DFT results

## reaction Ti(N(CH3)2)Cl2* → Ti(N(CH3)2)Cl* + Cl* on Si-terminated C54-TiSi2(111)
harmonic transition-state theory on RPBE//rev-vdW-DF2 results
log10 kf(200 °C) in s⁻¹: 8.2
log10 kf(300 °C) in s⁻¹: 8.9
log10 kf(400 °C) in s⁻¹: 9.4
log10 of the reverse rate constant in s⁻¹ at 300 °C, per site at unit coverages: 11.1

## surface reaction Si(CH3)2(OC(CH3)(CHC(CH3)(O)))(ads) → acac(ads) + Si(CH3)2(ads) on Mo(110), acac: acetylacetonate
harmonic transition-state theory on optB88-vdW//rev-vdW-DF2 results
remark: the same calculation in rev-vdW-DF2 missed its lab check on barriers
log10 kf(200 °C) in s⁻¹: 12.1
log10 kf(300 °C) in s⁻¹: 12.2
log10 kf(400 °C) in s⁻¹: 12.4
log10 of the reverse rate constant in s⁻¹ at 300 °C, per site at unit coverages: 9.0

## the reaction CH2NH2* → CH2NH* + H* on Si-terminated hexagonal MoSi2(10-11)
harmonic transition-state theory on r2SCAN+rVV10//rev-vdW-DF2 results
remark: the same calculation in rev-vdW-DF2 missed its lab check on barriers; the surface itself rearranges
log10 kf(200 °C) in s⁻¹: 4.4
log10 kf(300 °C) in s⁻¹: 5.9
log10 kf(400 °C) in s⁻¹: 7.0

## MoO2(NH)Cl* → MoO2(NH)* + Cl* on the Mo/N-terminated β-Mo2N(001) surface
harmonic transition-state theory on optB88-vdW//rev-vdW-DF2 results
remark: the same calculation in rev-vdW-DF2 missed its lab check on barriers; the program warned about an electronic state
log10 kf(200 °C) in s⁻¹: 10.9
log10 kf(300 °C) in s⁻¹: 11.3
log10 kf(400 °C) in s⁻¹: 11.6
log10 of the reverse rate constant in s⁻¹ at 300 °C, per site at unit coverages: 11.5

## reaction H2* + O* → OH* + H* on Si-terminated tetragonal WSi2(112)
harmonic transition-state theory on r2SCAN+rVV10//rev-vdW-DF2 results
remark: the same calculation in rev-vdW-DF2 missed its lab check on barriers; the surface itself rearranges
log₁₀(k1/s⁻¹), forward step, per site with θ = 1 for each adsorbed reactant, T = 200 °C: 2.1
log₁₀(k1/s⁻¹), forward step, per site with θ = 1 for each adsorbed reactant, T = 300 °C: 3.3
log₁₀(k1/s⁻¹), forward step, per site with θ = 1 for each adsorbed reactant, T = 400 °C: 4.2
log10 of the reverse rate constant in s⁻¹ at 300 °C, per site at unit coverages: -2.4

## Ti(HBr)(NH)Br(ads) → Ti(NH)Br(ads) + HBr(ads) on mixed-terminated (N/Ti) TiN(100)
harmonic transition-state theory on optB88-vdW//rev-vdW-DF2 results
remark: the same calculation in rev-vdW-DF2 missed its lab check on barriers; freeing the products takes more than this barrier; a reactant or product has no intact minimum
log10 kf(200 °C) in s⁻¹: 10.9
log10 kf(300 °C) in s⁻¹: 11.2
log10 kf(400 °C) in s⁻¹: 11.4

## decomposition of adsorbed CCHC(O)CHCCHC to adsorbed CCHCCHCO and adsorbed CHC on the Ru(0001) surface
harmonic transition-state theory on RPBE//rev-vdW-DF2 results
log10 kf(200 °C) in s⁻¹: 1.6
log10 kf(300 °C) in s⁻¹: 3.7
log10 kf(400 °C) in s⁻¹: 5.2
log10 of the reverse rate constant in s⁻¹ at 300 °C, per site at unit coverages: 3.1

## dissociation of adsorbed CHNH to adsorbed CNH and H on Sc/Si-terminated ScSi(010) (unit cell with c < a < b)
harmonic transition-state theory on rev-vdW-DF2 results
remark: this method missed its lab check on barriers
log10 kf(200 °C) in s⁻¹: 5.1
log10 kf(300 °C) in s⁻¹: 6.5
log10 kf(400 °C) in s⁻¹: 7.5
log10 of the reverse rate constant in s⁻¹ at 300 °C, per site at unit coverages: 5.7

## decomposition of adsorbed CHCC(C)CHCHC to adsorbed CHCCCHCHC and adsorbed atomic carbon on the Ir(211) surface
harmonic transition-state theory on RPBE//rev-vdW-DF2 results
remark: a much lower path may exist
log10 kf(200 °C) in s⁻¹: -6.5
log10 kf(300 °C) in s⁻¹: -3.0
log10 kf(400 °C) in s⁻¹: -0.6
log10 of the reverse rate constant in s⁻¹ at 300 °C, per site at unit coverages: -3.5

## decomposition of C2H6* into 2 CH3* over the Ru/Si-terminated (110) surface of RuSi in the CsCl structure
harmonic transition-state theory on rev-vdW-DF2 results
remark: this method missed its lab check on barriers
log10 kf(200 °C) in s⁻¹: -15.1
log10 kf(300 °C) in s⁻¹: -10.5
log10 kf(400 °C) in s⁻¹: -7.3
log10 of the reverse rate constant in s⁻¹ at 300 °C, per site at unit coverages: -4.4
log10 of the probability of reaction per surface impingement from the gas at 300 °C: -22.7

## dissociation step c-CH(O)CHCHCHCH(ad) → c-C5H5(ad) + O(ad) on rhodium (211)
harmonic transition-state theory on r2SCAN+rVV10//rev-vdW-DF2 results
remark: the same calculation in rev-vdW-DF2 missed its lab check on barriers; the slab's lower magnetic state isn't used
log10 kf(200 °C) in s⁻¹: 7.6
log10 kf(300 °C) in s⁻¹: 8.6
log10 kf(400 °C) in s⁻¹: 9.2
log10 of the reverse rate constant in s⁻¹ at 300 °C, per site at unit coverages: -0.5

## loss of one Br atom from adsorbed AlBrI to the surface, forming AlI* and Br*, on Al-terminated Al3Ti(110)
harmonic transition-state theory on optB88-vdW//rev-vdW-DF2 results
remark: the same calculation in rev-vdW-DF2 missed its lab check on barriers
log10 kf(200 °C) in s⁻¹: 9.0
log10 kf(300 °C) in s⁻¹: 9.6
log10 kf(400 °C) in s⁻¹: 10.0
log10 of the reverse rate constant in s⁻¹ at 300 °C, per site at unit coverages: 12.4

## RhCl(CO)2(a) + SiCl3(a) → Rh(CO)2(a) + SiCl4(a) step at the silicon-terminated (011) plane of the MnP-type phase of RhSi (indexed with b < a < c)
harmonic transition-state theory on r2SCAN+rVV10//rev-vdW-DF2 results
remark: the same calculation in rev-vdW-DF2 missed its lab check on barriers; the path may rise further; only an estimate, as no saddle converged
log₁₀(k1/s⁻¹), forward step, per site with θ = 1 for each adsorbed reactant, T = 200 °C: 5.7
log₁₀(k1/s⁻¹), forward step, per site with θ = 1 for each adsorbed reactant, T = 300 °C: 7.3
log₁₀(k1/s⁻¹), forward step, per site with θ = 1 for each adsorbed reactant, T = 400 °C: 8.4
log10 of the reverse rate constant in s⁻¹ at 300 °C, per site at unit coverages: 13.1

## reaction AlH(CH3)2Br* + TaBr4* → Al(CH3)2Br* + TaHBr4* on the Al-terminated Al3Ta(110) surface
harmonic transition-state theory on rev-vdW-DF2 results
remark: this method missed its lab check on barriers; close to its periodic image, so may depend on the cell's size; the barrier may be too low, as DFT didn't follow the whole path; a much lower path may exist
log₁₀(k1/s⁻¹), forward step, per site with θ = 1 for each adsorbed reactant, T = 200 °C: -10.1
log₁₀(k1/s⁻¹), forward step, per site with θ = 1 for each adsorbed reactant, T = 300 °C: -6.3
log₁₀(k1/s⁻¹), forward step, per site with θ = 1 for each adsorbed reactant, T = 400 °C: -3.6
log10 of the reverse rate constant in s⁻¹ at 300 °C, per site at unit coverages: -5.3

## the reaction SiHN(CH3)2* → N(CH3)2* + SiH* on Ni-terminated δ-Ni2Si(100) (axes b < a < c)
harmonic transition-state theory on RPBE//rev-vdW-DF2 results
log10 kf(200 °C) in s⁻¹: -1.9
log10 kf(300 °C) in s⁻¹: 0.6
log10 kf(400 °C) in s⁻¹: 2.4
log10 of the reverse rate constant in s⁻¹ at 300 °C, per site at unit coverages: 6.0

## the reaction NH* + O* → OH* + N* on Si-terminated Mo3Si(110)
harmonic transition-state theory on rev-vdW-DF2 results
remark: this method missed its lab check on barriers
log₁₀(k1/s⁻¹), forward step, per site with θ = 1 for each adsorbed reactant, T = 200 °C: 6.5
log₁₀(k1/s⁻¹), forward step, per site with θ = 1 for each adsorbed reactant, T = 300 °C: 7.6
log₁₀(k1/s⁻¹), forward step, per site with θ = 1 for each adsorbed reactant, T = 400 °C: 8.4
log10 of the reverse rate constant in s⁻¹ at 300 °C, per site at unit coverages: 12.7